| crystal | space group | system | method | remark | result |
|---|---|---|---|---|---|
| amorphous In-Zn oxide (In:Zn = 1:3) | - | O atom (of a hydroxyl; neighbours Zn at 2.06 Å (which has 4 O), Zn at 2.07 Å (4 O), Zn at 2.12 Å (4 O); H at 0.972 Å; 0.97 Å from the defect) at interstitial H (charge +1; as a hydroxyl; nearest metals Zn at 2.3 Å, Zn at 2.4 Å, Zn at 2.5 Å, Zn at 2.8 Å and In at 3.3 Å), 1 eV broadening, energy scale calibrated to ZnO's measured peak | r2SCAN with a full core hole | such values missed their lab check; a learned potential made the glass; includes a lasting rearrangement of the glass | onset of the O K-edge absorption (where the cross-section reaches 0.25 Mb) 533.42 eV; centroid of the O K-edge absorption (over 528 to 548 eV) 539.22 eV; peak energy of the O K-edge absorption (1st of 3 peaks) 535.5 eV; peak energy of the O K-edge absorption (2nd of 3 peaks) 539.0 eV; peak energy of the O K-edge absorption (3rd of 3 peaks) 544.9 eV |
| V2AlC | P63/mmc | Os migration by the vacancy mechanism, on Al's site, paired with a vacancy of Al | r2SCAN | not checked against measurements; activation energies built on it missed their lab check | migration barrier (within the (001) plane) 1.40 eV; top of the highest hop in which the guest moves (above the lowest guest-vacancy pair) 1.40 eV |
| polar orthorhombic (Pca21) Hf0.25Zr0.75O2 with Ti on 3.12% of the cation sites | - | stress-free, one quasi-random Zr24Hf7TiO64 cell, single domain, axis 1 the long one and 3 along the polarization as counted from fluorite | LDA | not checked against measurements | piezoelectric constant e33 -1.75 C/m²; piezoelectric constant e31 -1.43 C/m²; piezoelectric constant e32 -1.74 C/m²; piezoelectric constant e15 -0.24 C/m²; piezoelectric constant e24 0.79 C/m² |
| orthorhombic molybdenum mononitride | Pnma | vacancy-assisted yttrium migration, on Mo's site, paired with a vacancy of Mo, axes b < c < a, rich limits set by the pure elements or spontaneous vacancies, ignoring other compounds | r2SCAN | this method missed its lab check; the perfect host can distort, which makes this less sure; a structure wasn't relaxed in its final electronic state; diffusion in real samples may be far faster | activation energy of diffusion with equilibrium vacancies (Mo-rich) 3.42 eV; activation energy of diffusion with equilibrium vacancies (N-rich) 2.39 eV |